Formula, System, Method, Remark, Minimum bond distance r_min(Al–N) [Å], d_max(Al–N) [Å], Surface–adsorbate Al–Cl bond length [Å]
clean AlN(10-10), "surface Al atom (bonded to 3 N, and to Cl of the adsorbate; level with the adsorbate-free surface's top heavy atom) beside reacted MoO2Cl2 (split into ClMoO2 (on Al and N) and Cl (on Al)), adsorption density 1.08 nm⁻²", r²SCAN+rVV10, other products may be lower, 1.84, 1.92, 2.20